| compound | space group | system | method | result |
|---|---|---|---|---|
| Sr2NiRh3O8 | R-3m | double counting: following, bands: r2scan, kelvin: 600 | r²SCAN+DMFT at 600 K | relative change in ρ at one-tenth of the assumed scattering rate 71 % |
| dinickel trioxide | R-3c, No. 167 | double counting: following, bands: r2scan, kelvin: 600 | r²SCAN+DMFT at 600 K | relative change in ρ at one-tenth of the assumed scattering rate 19 %; electronic contribution to the thermal conductivity of the paramagnetic phase at 600 K (DMFT) 8.7 W m-1 K-1 |
| LiNi3O4 | Pm-3m, No. 221 | double counting: following, bands: r2scan, kelvin: 600 | r²SCAN+DMFT at 600 K | relative change in ρ at one-tenth of the assumed scattering rate 6 %; electronic contribution to the thermal conductivity of the paramagnetic phase at 600 K (DMFT) 4.0 W m-1 K-1 |
| LiVAu6 | Fm-3m | double counting: fixed, bands: r2scan, kelvin: 600 | r²SCAN+DMFT at 600 K with a fixed double counting | relative change in ρ at one-tenth of the assumed scattering rate 14 %; paramagnetic-state power factor at 600 K from dynamical mean-field theory 0.2 μW/(cm K²); electronic contribution to the thermal conductivity of the paramagnetic phase at 600 K (DMFT) 21.0 W m-1 K-1 |
| Cr3N2 | I4/mmm | double counting: following, bands: r2scan, kelvin: 600 | r²SCAN+DMFT at 600 K | relative change in ρ at one-tenth of the assumed scattering rate 9 %; paramagnetic-state power factor at 600 K from dynamical mean-field theory 0.2 μW/(cm K²); electronic contribution to the thermal conductivity of the paramagnetic phase at 600 K (DMFT) 11.2 W m-1 K-1 |
| Li3Mn3Ge2 | P-4m2, No. 115 | double counting: fixed, bands: r2scan, kelvin: 600 | r²SCAN+DMFT at 600 K with a fixed double counting | relative change in ρ at one-tenth of the assumed scattering rate 1 %; paramagnetic-state power factor at 600 K from dynamical mean-field theory 1.1 μW/(cm K²); electronic contribution to the thermal conductivity of the paramagnetic phase at 600 K (DMFT) 3.9 W m-1 K-1 |
| CoZn3 | P-6m2, No. 187 | double counting: fixed, bands: r2scan, kelvin: 600 | r²SCAN+DMFT at 600 K with a fixed double counting | relative change in ρ at one-tenth of the assumed scattering rate 80 % |
| four-layer hexagonal barium ruthenate | - | double counting: following, bands: r2scan, kelvin: 600 | r²SCAN+DMFT at 600 K | relative change in ρ at one-tenth of the assumed scattering rate 41 %; electronic contribution to the thermal conductivity of the paramagnetic phase at 600 K (DMFT) 4.1 W m-1 K-1 |
| Ti5V4Fe15Si8 | F-43m | double counting: fixed, bands: r2scan, kelvin: 600 | r²SCAN+DMFT at 600 K with a fixed double counting | relative change in ρ at one-tenth of the assumed scattering rate 38 %; electronic contribution to the thermal conductivity of the paramagnetic phase at 600 K (DMFT) 4.0 W m-1 K-1 |
| Co2Ni3As2 | Ibam, No. 72 | - | r²SCAN+DMFT at 600 K with a fixed double counting | relative change in ρ at one-tenth of the assumed scattering rate 78 % |
| MnFeN2 | P-4m2, No. 115 | double counting: fixed, bands: r2scan, kelvin: 600 | r²SCAN+DMFT at 600 K with a fixed double counting | relative change in ρ at one-tenth of the assumed scattering rate 52 % |
| TiRu2O6 | P21/c, No. 14 | double counting: following, bands: r2scan, kelvin: 600 | r²SCAN+DMFT at 600 K | relative change in ρ at one-tenth of the assumed scattering rate 34 %; electronic contribution to the thermal conductivity of the paramagnetic phase at 600 K (DMFT) 7.1 W m-1 K-1 |
| Mn3As | Cmcm, No. 63 | double counting: fixed, bands: r2scan, kelvin: 600 | r²SCAN+DMFT at 600 K with a fixed double counting | relative change in ρ at one-tenth of the assumed scattering rate 0.00 %; paramagnetic-state power factor at 600 K from dynamical mean-field theory 0.3 μW/(cm K²); electronic contribution to the thermal conductivity of the paramagnetic phase at 600 K (DMFT) 6.1 W m-1 K-1 |
| L12 TaCo3 | - | double counting: fixed, bands: r2scan, kelvin: 600 | r²SCAN+DMFT at 600 K with a fixed double counting | relative change in ρ at one-tenth of the assumed scattering rate 85 % |
| MgMn3N | Pm-3m | double counting: fixed, bands: r2scan, kelvin: 600 | r²SCAN+DMFT at 600 K with a fixed double counting | relative change in ρ at one-tenth of the assumed scattering rate 1 %; paramagnetic-state power factor at 600 K from dynamical mean-field theory 0.0 μW/(cm K²); electronic contribution to the thermal conductivity of the paramagnetic phase at 600 K (DMFT) 6.0 W m-1 K-1 |
| Fe3Te | Pmmn | double counting: fixed, bands: r2scan, kelvin: 600 | r²SCAN+DMFT at 600 K with a fixed double counting | relative change in ρ at one-tenth of the assumed scattering rate 3 %; paramagnetic-state power factor at 600 K from dynamical mean-field theory 0.0 μW/(cm K²); electronic contribution to the thermal conductivity of the paramagnetic phase at 600 K (DMFT) 7.8 W m-1 K-1 |
| K4Ca4Mn8Sn3Sb5 | P4mm, No. 99 | double counting: fixed, bands: r2scan, kelvin: 600 | r²SCAN+DMFT at 600 K with a fixed double counting | relative change in ρ at one-tenth of the assumed scattering rate 8 %; paramagnetic-state power factor at 600 K from dynamical mean-field theory 0.7 μW/(cm K²); electronic contribution to the thermal conductivity of the paramagnetic phase at 600 K (DMFT) 1.1 W m-1 K-1 |
| Ni11O12 | P-3m1, No. 164 | double counting: fixed, bands: r2scan, kelvin: 600 | r²SCAN+DMFT at 600 K with a fixed double counting | relative change in ρ at one-tenth of the assumed scattering rate 6 %; electronic contribution to the thermal conductivity of the paramagnetic phase at 600 K (DMFT) 2.5 W m-1 K-1 |
| CoPt2 | Immm | double counting: fixed, bands: r2scan, kelvin: 600 | r²SCAN+DMFT at 600 K with a fixed double counting | relative change in ρ at one-tenth of the assumed scattering rate 35 %; electronic contribution to the thermal conductivity of the paramagnetic phase at 600 K (DMFT) 46.6 W m-1 K-1 |
| FePd4 | I4/m, No. 87 | - | r²SCAN+DMFT at 600 K with a fixed double counting | relative change in ρ at one-tenth of the assumed scattering rate 32 %; electronic contribution to the thermal conductivity of the paramagnetic phase at 600 K (DMFT) 21.3 W m-1 K-1 |
| V2O3 | Pbcn | double counting: following, bands: r2scan, kelvin: 600 | r²SCAN+DMFT at 600 K | relative change in ρ at one-tenth of the assumed scattering rate 8 %; paramagnetic-state power factor at 600 K from dynamical mean-field theory 0.3 μW/(cm K²); electronic contribution to the thermal conductivity of the paramagnetic phase at 600 K (DMFT) 0.7 W m-1 K-1 |
| ScCo2In | Pmma, No. 51 | double counting: fixed, bands: r2scan, kelvin: 600 | r²SCAN+DMFT at 600 K with a fixed double counting | relative change in ρ at one-tenth of the assumed scattering rate 49 % |
| Mn5Fe2H13 | R3m, No. 160 | double counting: fixed, bands: r2scan, kelvin: 600 | r²SCAN+DMFT at 600 K with a fixed double counting | relative change in ρ at one-tenth of the assumed scattering rate 0.00 %; paramagnetic-state power factor at 600 K from dynamical mean-field theory 14.0 μW/(cm K²); electronic contribution to the thermal conductivity of the paramagnetic phase at 600 K (DMFT) 1.3 W m-1 K-1 |
| RuO2 | Pa-3 | - | r²SCAN+DMFT at 600 K | relative change in ρ at one-tenth of the assumed scattering rate 70 % |